Computed values

crystal & space group & functional & volume per atom [Å³/atom] \\
\hline
Hf3Si4AsTe & Cmcm & r²SCAN & 18.1 \\
Nb4Tl2O11 & C2/c & r²SCAN+rVV10 & 12.7 \\
WSn3O6 & R-3m & r²SCAN & 21.5 \\
Zn4LiP11 & F-43m & r²SCAN & 17.9 \\